Calculated properties

Q: What does r²SCAN give for Al2Mg4Y (Cmmm, no. 65)?
A: The elastic stiffness C44 is 36.9 GPa, the elastic stiffness C55 is 46.8 GPa and the elastic stiffness C66 is 37.7 GPa.

Q: What does r2SCAN+rVV10 give for beta-hafnium nitride bromide?
A: The elastic stiffness C11 is 188 GPa, the elastic stiffness C12 is 81.8 GPa, the elastic stiffness C13 is 15.5 GPa, the elastic stiffness C33 is 51.2 GPa, the elastic stiffness C44 is 10.3 GPa and the elastic stiffness C14 is 3.1 GPa.

Q: What does r2SCAN+U give for Fe17O18 (P-1, no. 2)?
A: The elastic stiffness C24 is -9.3 GPa, the elastic stiffness C25 is -1.4 GPa, the elastic stiffness C26 is -4.9 GPa, the elastic stiffness C34 is 7.2 GPa, the elastic stiffness C35 is -0.6 GPa and the elastic stiffness C36 is 1.6 GPa.

Task: estimate the r²SCAN result for BiPd5As (P4/mmm, no. 123).
Answer: elastic stiffness C11 180 GPa, elastic stiffness C12 131 GPa, elastic stiffness C13 116 GPa, elastic stiffness C33 181 GPa, elastic stiffness C44 30.7 GPa and elastic stiffness C66 12.6 GPa